Simulation summary

1. La2Pt4GaP3 [#115]: r²SCAN R(450 nm) 43 %, R(550 nm) 43 %, R(633 nm) 46 %, R(650 nm) 45 %
2. KCuBr2F [#11]: r2SCAN+rVV10 shifted to the HSE06 gap refractive index n (λ → ∞) 1.96, electronic part of the relative permittivity (ε_el) 3.85, 589 nm refractive index 2.28, birefringence in the long-wavelength limit 0.305, birefringence (λ = 589 nm) 0.823, photon energy at which the direct absorption coefficient reaches 1 μm⁻¹ 2.21 eV
3. Pd2Cu2Ag2Au [#12]: r²SCAN Pd 4d partial density of states at the Fermi level per eV per Pd atom 0.31, Cu 3d partial density of states at the Fermi level per eV per Cu atom 0.082, Ag 4d partial density of states at the Fermi level per eV per Ag atom 0.051, Au 5d partial density of states at the Fermi level per eV per Au atom 0.061
4. Mg4IrGe [#15]: r²SCAN average net Bader charge per Mg atom 1.50 e, average net Bader charge per Ir atom -3.12 e, average net Bader charge per Ge atom -2.88 e